Computed values

With r2SCAN+rVV10, we obtain for the Mg(0001)/BaWO4(001) interface (remark: this method failed a lab check: work of separation) a work of separation W_sep of 0.437 J m-2.

With r2SCAN+rVV10, we obtain for Pnma LaYO3(100) on Fm-3m Ba2MgWO6(110) a work of separation W_sep of 1.73 J m-2, a shortest interatomic distance across the interface of 2.12 Å and an interface dipole potential of 0.231 eV.